Computed values

- Fm-3m GeTe(110) on Cmc21 BaMgF4(010): r2SCAN+rVV10 work of separation 0.35 J/m², shortest distance across 3.25 Å, interface dipole -0.06 eV
- crystalline Ta3V/a-Al2O3, interfacial oxygen 7 nm⁻²: r²SCAN (remark: a learned potential made the glass; this method failed its lab check) effective work function 4.308 eV
- epitaxial SrZrO3/Ge (100), with 4 added O atoms: r2SCAN+rVV10 (remark: an idealized interface; not checked against measurements) inverse interface capacitance with frozen ions 7.7 m²/F, added equivalent oxide thickness with frozen ions 2.7 Å
- CuAl2 (211)/TaP (103): r2SCAN+rVV10 work of separation 2.22 J/m², shortest distance across 2.24 Å, contact potential -0.70 eV
- Pm-3m LaB6(111) on Cmcm Ca3VN3(010): r2SCAN+rVV10 with HSE06 band edges (remark: this method failed a lab check: a barrier's change between two metals on one substrate) electron barrier 1.29 eV, hole barrier 0.61 eV
- film of Gd3Si5 on N-terminated diamond (111): r2SCAN with HSE06 band edges (remark: this method failed its lab check; 4f levels left out) electron barrier 2.48 eV, hole barrier 2.81 eV
- Te (10-10) on MgV2O6 (001): r2SCAN+rVV10 with HSE06 band edges valence offset (film less substrate) 3.20 eV, conduction offset (film less substrate) -0.37 eV
- V3B2 on ZnO(000-1): r²SCAN interface energy -0.34 J/m²
- Nb3Te on SiGe(110): r²SCAN interface energy 0.60 J/m²
- Pm-3m CuAu3(100) on P42/nmc ZrO2(001): r2SCAN+rVV10 shortest distance across 1.98 Å, interface dipole 0.40 eV
- Tl_Ge or Tl_Si at the Si0.5Ge0.5/Si(110) interface, at a coverage of 1.19 × 10¹⁴ atoms cm⁻²: HSE06 (remark: the alloy is an ordered stand-in) energy relative to the main interface site (in place of Si, in the interior of Si) 0.25 eV, energy relative to the main interface site (in place of Si, in the second atomic layer of Si0.5Ge0.5) 0.00 eV, energy relative to the main interface site (in place of Ge, in the second atomic layer of Si0.5Ge0.5) 0.05 eV, energy relative to the main interface site (in place of Si, in the interior of Si0.5Ge0.5) -0.02 eV
- Bi on InAlAs2(110): r2SCAN with HSE06 band edges (remark: this method failed a lab check: a barrier's change between two contacts on one III–V crystal; this method failed a lab check: a barrier's change between two nitrides or other such compounds on Si or Ge) electron barrier 0.60 eV, hole barrier 0.76 eV